Computed values

* amorphous InGaZnO4 of low density (5.24 g/cm³), In atom (bonded to 5 O at 2.10 to 2.14 Å), defect-free, quenched sample 7: r²SCAN with semicore states (remark: such values missed their lab check, which had only other elements; a learned potential made the glass) quadrupole coupling C_Q of ¹¹⁵In 196 MHz